Computed values

1. Ca$_{2}$SiGeO$_{6}$ in No. 225: RPA@r²SCAN (remark: doubtful: the cell and its end members may not have kept one structure) energy of mixing from CaSiO3 and CaGeO3 in the Pm-3m structure -1.405 meV/atom